Computed values

amorphous Si:H at 10 at.% H concentration (cell composition H12Si108), one H2 molecule, at one cell's bottleneck, in a ring of 13 Si atoms, centred 1.4 Å from the nearest atom of the undisturbed glass, closest contact H to H 1.62 Å
functional: transition-state theory on r²SCAN+rVV10
remark: not checked against measurements; a learned potential made the glass; for the intact gas, which may also react with the glass; uncertain by an order of magnitude or more; a real film may be far more permeable
log10 of the permeability in mol/(m s Pa) (that cell's, dilute gas, 25 °C): -28.5
log10 of the permeability in mol/(m s Pa) (that cell's, dilute gas, 200 °C): -22.6
log10 of the permeability in mol/(m s Pa) (that cell's, dilute gas, 400 °C): -19.6

ordinary-density a-SiO2 constructed with a bond-switching algorithm, one Cl2 molecule, at one cell's bottleneck, in a ring of 7 Si and 7 O atoms, centred 2.54 Å from the nearest atom of the undisturbed glass, closest contact Cl to O 2.61 Å
functional: transition-state theory on r²SCAN+rVV10
remark: not checked against measurements; the glass is a bond-switching model; uncertain by an order of magnitude or more; a real film may be far more permeable
log10 of the permeability in mol/(m s Pa) (that cell's, dilute gas, 200 °C): -30.5
log10 of the permeability in mol/(m s Pa) (that cell's, dilute gas, 400 °C): -26.2
log10 of the permeability in mol/(m s Pa) (that cell's, dilute gas, 900 °C): -21.8

x = 1.75 composition of a-SiOₓ modeled by Si40O70, one HF molecule
functional: transition-state theory on r²SCAN+rVV10
remark: not checked against measurements; the glass is a bond-switching model; uncertain by an order of magnitude or more; a real film may be far more permeable; in some cells one of the path's saddles is unconfirmed, so the barrier may be too low
log10 of the permeability in mol/(m s Pa) (dilute gas, 200 °C, median over 5 cells): -16.5
log10 of the permeability in mol/(m s Pa) (dilute gas, 400 °C, median over 5 cells): -16.1
log10 of the permeability in mol/(m s Pa) (dilute gas, 900 °C, median over 5 cells): -15.6

amorphous phase of Ga2O3, one Kr atom
functional: transition-state theory on r²SCAN+rVV10
remark: not checked against measurements; a learned potential made the glass; uncertain by an order of magnitude or more; a real film may be far more permeable; in some cells a lower path may be missing, or the barrier is only a lower bound for its path
log10 of the permeability in mol/(m s Pa) (dilute gas, 25 °C, median over 5 cells): -94.2
log10 of the permeability in mol/(m s Pa) (dilute gas, 200 °C, median over 5 cells): -64.8
log10 of the permeability in mol/(m s Pa) (dilute gas, 400 °C, median over 5 cells): -49.8